r2SCAN meta-GGA run on scandium ruthenium antimonide ScRu2Sb (Fm-3m) finished: scandium 3d occupation number per atom = 1.9, occupied Sc 3d band center relative to the Fermi level = -3.15 eV, ruthenium 4d occupation number per atom = 7.6, occupied Ru 4d band center relative to the Fermi level = -3.00 eV, antimony 5s occupation number per atom = 1.4, occupied Sb 5s band center relative to the Fermi level = -11.61 eV
r2SCAN+rVV10 run on cobalt platinum selenide CoPt2Se6 (C2/m) finished: cobalt 3d occupation number per atom = 7.7, occupied Co 3d band center relative to the Fermi level = -1.48 eV, platinum 5d occupation number per atom = 8.4, occupied Pt 5d band center relative to the Fermi level = -3.98 eV, selenium 4p occupation number per atom = 4.3, occupied Se 4p band center relative to the Fermi level = -3.30 eV
r2SCAN meta-GGA run on EuNi2PSi (I4mm) finished: europium 5d occupation number per atom = 2.2, europium 4f occupation number per atom = 6.7, occupied Eu 4f band center relative to the Fermi level = -0.45 eV, nickel 3d occupation number per atom = 8.9, occupied Ni 3d band center relative to the Fermi level = -2.21 eV, silicon 3p occupation number per atom = 2.8
r2SCAN meta-GGA run on Cd2H2O6S (P21/c) finished: cadmium 4d occupation number per atom = 9.9, mean energy of the filled cadmium 4d states measured from the valence band edge = -5.83 eV, hydrogen 1s occupation number per atom = 0.3, mean energy of the filled hydrogen 1s states measured from the valence band edge = -5.43 eV, sulfur 3p occupation number per atom = 1.2, mean energy of the filled sulfur 3p states measured from the valence band edge = -6.25 eV
r2SCAN+rVV10 run on cesium thallium lead bromide CsTlPbBr6 (P312) finished: cesium 5p occupation number per atom = 6.0, mean energy of the filled cesium 5p states measured from the valence band edge = -6.75 eV, thallium 6s occupation number per atom = 1.1, mean energy of the filled thallium 6s states measured from the valence band edge = -5.71 eV, thallium 6p occupation number per atom = 1.4, lead 6s occupation number per atom = 2.0
r2SCAN meta-GGA run on Ag2Ga6Al (P-6m2) finished: silver 4d occupation number per atom = 9.8, occupied Ag 4d band center relative to the Fermi level = -5.27 eV, gallium 4s occupation number per atom = 1.2, occupied Ga 4s band center relative to the Fermi level = -5.47 eV, gallium 4p occupation number per atom = 1.9, occupied Ga 4p band center relative to the Fermi level = -4.32 eV
r2SCAN+rVV10 run on rubidium thallium zirconium bromide RbTlZrBr6 (P-31c) finished: rubidium 4p occupation number per atom = 6.0, mean energy of the filled rubidium 4p states measured from the valence band edge = -9.36 eV, thallium 6s occupation number per atom = 2.0, mean energy of the filled thallium 6s states measured from the valence band edge = -3.04 eV, thallium 6p occupation number per atom = 0.8, zirconium 4d occupation number per atom = 2.5
r2SCAN meta-GGA run on europium palladium hydride Eu2PdH4 (Pnma) finished: hydrogen 1s occupation number per atom = 1.1, mean energy of the filled hydrogen 1s states measured from the valence band edge = -5.22 eV
r2SCAN+rVV10 run on Au2InAlSe4 (I-4) finished: selenium 4p occupation number per atom = 4.6, occupied Se 4p band center relative to the Fermi level = -3.66 eV
r2SCAN meta-GGA run on NbMo intermetallic (Imma) finished: niobium 4d occupation number per atom = 4.2, occupied Nb 4d band center relative to the Fermi level = -2.14 eV, molybdenum 4d occupation number per atom = 5.2, occupied Mo 4d band center relative to the Fermi level = -2.17 eV
r2SCAN meta-GGA run on CaPdP (Pmc21) finished: palladium 4d occupation number per atom = 9.3, occupied Pd 4d band center relative to the Fermi level = -3.77 eV, phosphorus 3p occupation number per atom = 4.3, occupied P 3p band center relative to the Fermi level = -3.26 eV
r2SCAN meta-GGA run on magnesium tantalum ruthenium boride MgTa2Ru5B2 (P4/mbm) finished: tantalum 5d occupation number per atom = 3.7, occupied Ta 5d band center relative to the Fermi level = -2.84 eV, ruthenium 4d occupation number per atom = 7.4, occupied Ru 4d band center relative to the Fermi level = -2.71 eV, boron 2p occupation number per atom = 2.5, occupied B 2p band center relative to the Fermi level = -4.41 eV
r2SCAN meta-GGA run on magnesium cobalt rhodium silicide MgCoRhSi (F-43m) finished: cobalt 3d occupation number per atom = 8.1, occupied Co 3d band center relative to the Fermi level = -1.86 eV, rhodium 4d occupation number per atom = 8.6, occupied Rh 4d band center relative to the Fermi level = -3.29 eV, silicon 3p occupation number per atom = 3.2, occupied Si 3p band center relative to the Fermi level = -4.55 eV
r2SCAN+rVV10 run on C11H6ClMnO4S (P-1) finished: manganese 3d occupation number per atom = 6.0, mean energy of the filled manganese 3d states measured from the valence band edge = -1.73 eV, hydrogen 1s occupation number per atom = 0.7, mean energy of the filled hydrogen 1s states measured from the valence band edge = -5.73 eV, carbon 2p occupation number per atom = 2.6, mean energy of the filled carbon 2p states measured from the valence band edge = -5.09 eV
r2SCAN+rVV10 run on K2Na2Sn3S8 (C2/c) finished: potassium 3p occupation number per atom = 6.0, mean energy of the filled potassium 3p states measured from the valence band edge = -12.40 eV, tin 5s occupation number per atom = 1.2, mean energy of the filled tin 5s states measured from the valence band edge = -7.65 eV, tin 5p occupation number per atom = 2.0, sulfur 3p occupation number per atom = 4.8
r2SCAN meta-GGA run on Sc2Cu3Zn intermetallic (P63/mmc) finished: scandium 3d occupation number per atom = 2.0, occupied Sc 3d band center relative to the Fermi level = -1.87 eV, copper 3d occupation number per atom = 9.7, occupied Cu 3d band center relative to the Fermi level = -3.29 eV, zinc 3d occupation number per atom = 9.9, occupied Zn 3d band center relative to the Fermi level = -7.32 eV
r2SCAN meta-GGA run on Sc5PdZn4 intermetallic (P4/mmm) finished: scandium 3d occupation number per atom = 2.1, occupied Sc 3d band center relative to the Fermi level = -1.71 eV, palladium 4d occupation number per atom = 9.3, occupied Pd 4d band center relative to the Fermi level = -3.68 eV, zinc 3d occupation number per atom = 9.9, occupied Zn 3d band center relative to the Fermi level = -7.25 eV
r2SCAN meta-GGA run on FO3RbS (Pnma) finished: fluorine 2p occupation number per atom = 5.5, mean energy of the filled fluorine 2p states measured from the valence band edge = -4.73 eV
r2SCAN meta-GGA run on La2ScAg (Imm2) finished: silver 4d occupation number per atom = 9.7, occupied Ag 4d band center relative to the Fermi level = -5.06 eV
r2SCAN meta-GGA run on Zn2Ga8Sn intermetallic (Cmmm) finished: tin 5s occupation number per atom = 1.5, occupied Sn 5s band center relative to the Fermi level = -6.18 eV, tin 5p occupation number per atom = 2.0, occupied Sn 5p band center relative to the Fermi level = -3.64 eV
r2SCAN meta-GGA run on CrCo2 (Cmcm) finished: chromium 3d occupation number per atom = 5.2, occupied Cr 3d band center relative to the Fermi level = -2.28 eV, cobalt 3d occupation number per atom = 7.8, occupied Co 3d band center relative to the Fermi level = -2.42 eV
r2SCAN+U run on SrCaMn2O6 (I-42m) finished: manganese 3d occupation number per atom = 4.8, mean energy of the filled manganese 3d states measured from the valence band edge = -4.21 eV, oxygen 2p occupation number per atom = 5.1, mean energy of the filled oxygen 2p states measured from the valence band edge = -2.44 eV
r2SCAN meta-GGA run on Ba2GeSi2 (C2/m) finished: barium 5p occupation number per atom = 6.0, occupied Ba 5p band center relative to the Fermi level = -13.83 eV, germanium 4s occupation number per atom = 1.5, occupied Ge 4s band center relative to the Fermi level = -8.56 eV, germanium 4p occupation number per atom = 3.3, occupied Ge 4p band center relative to the Fermi level = -2.83 eV
r2SCAN meta-GGA run on CeO2TeY (I4mm) finished: cerium 5d occupation number per atom = 1.4, mean energy of the filled cerium 5d states measured from the valence band edge = -4.95 eV, cerium 4f occupation number per atom = 1.2, mean energy of the filled cerium 4f states measured from the valence band edge = -0.56 eV, yttrium 4d occupation number per atom = 1.3, mean energy of the filled yttrium 4d states measured from the valence band edge = -4.96 eV
r2SCAN+rVV10 run on cadmium bismuth antimonide CdBiSb (P1) finished: antimony 5s occupation number per atom = 1.8, occupied Sb 5s band center relative to the Fermi level = -9.23 eV, antimony 5p occupation number per atom = 3.5, occupied Sb 5p band center relative to the Fermi level = -2.89 eV
r2SCAN meta-GGA run on calcium indium nitride CaIn2N2 (R-3m) finished: indium 5s occupation number per atom = 0.9, occupied In 5s band center relative to the Fermi level = -5.59 eV, indium 5p occupation number per atom = 1.3, occupied In 5p band center relative to the Fermi level = -3.25 eV, nitrogen 2p occupation number per atom = 4.4, occupied N 2p band center relative to the Fermi level = -2.75 eV
r2SCAN+rVV10 run on sodium lithium bismuth bromide Na2LiBiBr6 (R3) finished: bismuth 6s occupation number per atom = 2.0, mean energy of the filled bismuth 6s states measured from the valence band edge = -9.14 eV, bismuth 6p occupation number per atom = 2.0, bromine 4p occupation number per atom = 5.5, mean energy of the filled bromine 4p states measured from the valence band edge = -1.33 eV
r2SCAN+U+rVV10 run on AsMoO5 (P4/n) finished: oxygen 2p occupation number per atom = 4.9, mean energy of the filled oxygen 2p states measured from the valence band edge = -3.80 eV
r2SCAN+rVV10 run on C12H18MoS6 (P-1) finished: molybdenum 4d occupation number per atom = 5.1, mean energy of the filled molybdenum 4d states measured from the valence band edge = -2.45 eV, carbon 2p occupation number per atom = 3.2, hydrogen 1s occupation number per atom = 0.6, mean energy of the filled hydrogen 1s states measured from the valence band edge = -5.33 eV, sulfur 3p occupation number per atom = 4.1
r2SCAN meta-GGA run on platinum copper germanide Pt4Cu3Ge (I4/mmm) finished: platinum 5d occupation number per atom = 9.1, occupied Pt 5d band center relative to the Fermi level = -3.48 eV, copper 3d occupation number per atom = 9.7, occupied Cu 3d band center relative to the Fermi level = -2.48 eV, germanium 4s occupation number per atom = 1.5, occupied Ge 4s band center relative to the Fermi level = -9.87 eV
r2SCAN meta-GGA run on Ca6Ir5Al7 intermetallic (P63/mcm) finished: iridium 5d occupation number per atom = 8.4, occupied Ir 5d band center relative to the Fermi level = -2.48 eV, aluminum 3p occupation number per atom = 2.5, occupied Al 3p band center relative to the Fermi level = -2.90 eV
r2SCAN+rVV10 run on GeLa6S5 (C2/m) finished: lanthanum 5d occupation number per atom = 2.0, lanthanum 4f occupation number per atom = 0.2, occupied La 4f band center relative to the Fermi level = -2.38 eV, germanium 4s occupation number per atom = 1.3, occupied Ge 4s band center relative to the Fermi level = -7.88 eV, germanium 4p occupation number per atom = 2.9